| formula | symmetry | method | shear modulus G [GPa] | Young's modulus E [GPa] | Poisson's ratio | mass per unit volume [g cm⁻³] | bulk modulus [GPa] | A^U |
|---|---|---|---|---|---|---|---|---|
| AgAu2O4 | I41/a | r2SCAN | 43.7 | 116 | 0.32 | 10.3 | 109 | 0.36 |